Simulation summary

* NaLuO2 in #194: DD-PBE0+SOC computed min. direct gap 6.397 eV
* SrGa2S2Se2 in Cccm: HSE12 computed min. direct gap 3.635 eV
* MgIn2SeS2Te in #1: GGA-PBEsol computed min. direct gap 1.252 eV
* Ga3AlAsSb2P in #6: HSE computed min. direct gap 1.036 eV
* InTaO4 in Cmmm: HSE computed min. direct gap 4.076 eV
* Ag2Al2STeSe2 in #5, +0.5% biaxial strain in the (001) plane: B1WC computed min. direct gap 2.195 eV
* Ga3AlN3As in #160: HISS computed min. direct gap 0.755 eV
* CaPbSeO6 in #149: GW (G₀W₀@PBE) computed min. direct gap 3.243 eV